Calculated properties

With r2SCAN, we obtain for Zn2Be3Co in R-3m, no. 166 a magnetic moment per atom of 0.00 μB/atom.
Calculations on IrCa4N3 in C2/m, no. 12 with r2SCAN+rVV10 yield a magnetic moment per atom of 0.00 μB/atom.
With HSE06, we obtain for KNbN2 in Pbca a magnetic moment per atom of 0.00 μB/atom.
Calculations on ZnTl4Cl6 in R-3c, no. 167 with r2SCAN yield a magnetic moment per atom of 0.00 μB/atom.
With r2SCAN+rVV10, we obtain for Na2PdAs2 in Cmcm a magnetic moment per atom of 0.00 μB/atom.
With r2SCAN+rVV10, we obtain for Zr2SnC MAX phase in P63/mmc a magnetic moment per atom of 0.00 μB/atom.
Calculations on AuNa2As in Cmcm, no. 63 with r2SCAN yield a magnetic moment per atom of 0.00 μB/atom.
Calculations on PtSr in Cmcm, no. 63 with r2SCAN+rVV10 yield a magnetic moment per atom of 0.00 μB/atom.
With r2SCAN, we obtain for Mo2CuK3O8 in C2, no. 5 a magnetic moment per atom of 0.00 μB/atom.
Calculations on Si3P5 in Pm-3m, no. 221 with PBEsol yield a magnetic moment per atom of 0.00 μB/atom.
With r2SCAN+D4, we obtain for ScS2C2N2Cl in C2/m, no. 12 a magnetic moment per atom of 0.00 μB/atom.
Calculations on AcBe2Si2 in I4/mmm with r2SCAN yield a magnetic moment per atom of 0.00 μB/atom.
Calculations on NiCs2H6 in P-3m1, no. 164 with r2SCAN+rVV10 yield a magnetic moment per atom of 0.00 μB/atom.
Calculations on PtPbF8 in P1, no. 1 with r2SCAN yield a magnetic moment per atom of 0.00 μB/atom.
With r2SCAN, we obtain for HfTlLiTe3 in Cmcm, no. 63 a magnetic moment per atom of 0.00 μB/atom.
With r2SCAN, we obtain for ScCuBe2 in R-3m a magnetic moment per atom of 0.00 μB/atom.
Calculations on ScSI in Pmmn, no. 59 with r2SCAN+D4 yield a magnetic moment per atom of 0.00 μB/atom.
Calculations on CdSn2Br6 in C2/m with r2SCAN+rVV10 yield a magnetic moment per atom of 0.00 μB/atom.
With r2SCAN, we obtain for Tl2TeCl6 in Fm-3m, no. 225 a magnetic moment per atom of 0.00 μB/atom.
Calculations on CsS2O4 in P21/c, no. 14 with r2SCAN yield a magnetic moment per atom of 0.00 μB/atom.
With r2SCAN, we obtain for Pt2Ge in I4/mmm, no. 139 a magnetic moment per atom of 0.00 μB/atom.
With HSE06, we obtain for Ca4GeS5 in Imm2, no. 44 a magnetic moment per atom of 0.00 μB/atom.
Calculations on Nb2CuLiO6 in R3, no. 146 with r2SCAN+rVV10 yield a magnetic moment per atom of 0.00 μB/atom.
Calculations on TlSbS2 in P21/c, no. 14 with r2SCAN+rVV10 yield a magnetic moment per atom of 0.00 μB/atom.